Computed values

r²SCAN run on Cu (Fm-3m), free-standing 0.62 nm thick (111) film, 3 atomic layers (remark: this method missed its lab check on elements' work functions) finished: Φ = 4.78 eV
rev-vdW-DF2 run on CN-covered Ru(101̄5), surface cell area 1.35 nm² finished: surface work function at 7.4 adsorbates/nm² = 5.99 eV, mean Bader charge per adsorbate at 7.4 per nm² = -0.79 e, surface work function at 8.9 adsorbates/nm² = 6.70 eV, mean Bader charge per adsorbate at 8.9 per nm² = -0.72 e
r²SCAN run on cubic scandium trialuminide (Pm3̄m, no. 221), unsupported (111) film with a thickness of 2.36 nm, made, 10 ML thick (remark: this method missed its lab check on elements' work functions) finished: Φ = 4.37 eV
rev-vdW-DF2 run on CH-covered Rh(111), surface cell area 1.01 nm² finished: surface work function at 7.9 adsorbates/nm² = 4.18 eV, mean Bader charge per adsorbate at 7.9 per nm² = -0.28 e, surface work function at 9.9 adsorbates/nm² = 3.92 eV, mean Bader charge per adsorbate at 9.9 per nm² = -0.26 e, surface work function at 11.9 adsorbates/nm² = 3.70 eV, mean Bader charge per adsorbate at 11.9 per nm² = -0.26 e
rev-vdW-DF2 run on an adlayer of CN on Si-terminated ZrSi2(021) (axes c < a < b), 0.92 nm² cell finished: surface work function at 1.1 adsorbates/nm² = 5.17 eV, mean Bader charge per adsorbate at 1.1 per nm² = -1.08 e, surface work function at 3.3 adsorbates/nm² = 5.40 eV, mean Bader charge per adsorbate at 3.3 per nm² = -1.05 e
rev-vdW-DF2 run on NH₂(ads) on TiN(100), mixed N–Ti termination, surface cell area 1.07 nm² finished: surface work function at 7.5 adsorbates/nm² = 3.54 eV, mean Bader charge per adsorbate at 7.5 per nm² = -0.48 e, surface work function at 9.3 adsorbates/nm² = 3.40 eV, mean Bader charge per adsorbate at 9.3 per nm² = -0.49 e, surface work function at 11.2 adsorbates/nm² = 3.04 eV, mean Bader charge per adsorbate at 11.2 per nm² = -0.51 e
r2SCAN+rVV10 run on pseudomorphic Pd overlayer on Ta(100), 2 atomic layers finished: surface work function = 4.57 eV, shortest bond from the contact layer to a substrate Ta atom = 2.66 Å, Bader charge per atom in the first layer = -0.72 e, abs(m_s) per atom in the topmost layer, Hirshfeld partitioning = 0.00 μB, d-band centre of the outermost atomic layer, referenced to the Fermi energy = -1.76 eV
r2SCAN+rVV10 run on bare Mo(110), inhibitor layer of phenylphosphonic acid (bound by PhPO3H2 → PC6H6O3* + ½ H2), 1.54 nm² cell, 0.7 molecules per nm² finished: workfunction = 4.11 eV
PBEsol on rescaled r2SCAN geometries run on orthorhombic titanium monosilicide (Pnma, no. 62), unsupported (100) film with a thickness of 0.33 nm, made, slab of 4 atomic layers cleaved to leave Ti 0.86 Å above the underlying Si plane on each face (remark: this method missed its lab check on elements' work functions) finished: Φ = 3.28 eV
rev-vdW-DF2//r2SCAN+rVV10 run on initially bare Pd(110), after adsorbing 18.7 Cl per nm², 0.86 nm² cell (remark: a rebuilt layer, which a real surface needn't reach; its electronic state is in doubt; r2SCAN+rVV10 missed its lab check on level shifts; r2SCAN+rVV10's magnetism here may be an artefact) finished: electron work function = 5.97 eV, Φ(modified) − Φ(unmodified) = 0.93 eV
GGA-PBEsol run on CoAl (Pm-3m), free-standing 0.4 nm thick (110) film, 2 atomic layers (remark: this method missed its lab check on elements' work functions) finished: Φ = 4.73 eV
r2SCAN+rVV10 run on pseudomorphic Pd on Mg(0001), 2 monolayers finished: surface work function = 5.06 eV, shortest bond from the contact layer to a substrate Mg atom = 2.60 Å, abs(m_s) per atom in the topmost layer, Hirshfeld partitioning = 0.00 μB, d-band centre of the outermost atomic layer, referenced to the Fermi energy = -1.16 eV
PBEsol on rescaled r2SCAN geometries run on orthorhombic nickel monosilicide (Pnma, no. 62), unsupported (010) film with a thickness of 1.17 nm, made, 7-atomic-layer slab, ordered O adsorption on the top side at a coverage of 3.5 × 10¹⁴ atoms/cm² (remark: this method missed its lab check on elements' work functions) finished: mean work function φ (upper and lower surfaces) = 4.93 eV
PBEsol on rescaled r2SCAN geometries run on NiAl (Pm-3m), free-standing 1.15 nm diameter [110] nanowire, 36 atoms per repeat, as Al18Ni18 (remark: this method missed its lab check on elements' work functions) finished: Φ = 4.50 eV
RPBE on rescaled r2SCAN geometries run on hexagonal tantalum mononitride (P6̄m2, no. 187), unsupported nanowire of diameter 0.73 nm with its axis along [101̄0], made, 20 atoms/cell, cell formula Ta₁₀N₁₀ (remark: this method missed its lab check on elements' work functions; counted from a Fermi level inside its gap) finished: Φ = 3.90 eV
PBEsol on rescaled r2SCAN geometries run on cubic wolfram (Im3̄m, no. 229), unsupported (110) film with a thickness of 0.67 nm, made, 3 ML thick (remark: this method missed its lab check on elements' work functions) finished: Φ = 4.95 eV